Computed values

formula, symmetry, functional, remark, result
Y2DyLi3S6, "C2/m, no. 12", hybrid DFT (HSE06), 4f levels left out, calculated bandgap energy 2.88 eV
FeMnS3, "P21/m, no. 11", DFT (r2SCAN), -, E_above_hull 122 meV atom⁻¹; cohesion energy 4.00 eV atom⁻¹; D_calc 4.01 g/cc
Tl11Rb8, "R-3c, no. 167", DFT (r2SCAN), -, C11 18.2 GPa; C12 5.9 GPa; C13 6.7 GPa; C33 19.3 GPa; C44 7.9 GPa; C14 -0.5 GPa
Ga5Re, "Cmce, no. 64", DFT (r2SCAN), -, D_calc 8.25 g/cc
Pt3Pd2Ti, "Cmmm, no. 65", DFT (r2SCAN), -, ρ × λ (worst axis) 13.1 ×10⁻¹⁶ Ω m²
CoSbTe, "Pmn21, no. 31", DFT (r2SCAN), -, spectral extent of optical hyperbolicity 0.07 eV; mean imaginary part of the interband dielectric function from 800 to 2500 nm 8.2
AgSbH2F8, "P-1, no. 2", r²SCAN+rVV10, -, H 1s electron count per atom (filled states) 0.2; centre of gravity of the occupied H 1s states with respect to the top of the valence band -7.45 eV; F 2p electron count per atom (filled states) 5.6; centre of gravity of the occupied F 2p states with respect to the top of the valence band -4.12 eV
Ru7B3, "P63mc, no. 186", DFT (r2SCAN), -, ρ × λ (worst axis) 17.1 ×10⁻¹⁶ Ω m²
UScMg2O6, "R3, no. 146", r²SCAN+U, -, magnitude of ms(U) with SOC 0.84 μ_B; total spin magnetization with SOC 0.94 μB per formula unit
Al4IrCa, "Pmma, no. 51", DFT (r2SCAN), -, bulk modulus 88 GPa
HgAlICl4, C2/m, r²SCAN+rVV10, -, Hg 5d electron count per atom (filled states) 10; centre of gravity of the occupied Hg 5d states with respect to the top of the valence band -5.75 eV; Al 3p electron count per atom (filled states) 1.4; I 5p electron count per atom (filled states) 5.3; centre of gravity of the occupied I 5p states with respect to the top of the valence band -0.92 eV; Cl 3p electron count per atom (filled states) 5.5
C16H12O9, P-1, r²SCAN+rVV10, -, average Bader volume of C 8.9 Å3; average Bader volume of H 3.8 Å3; average Bader volume of O 17.2 Å3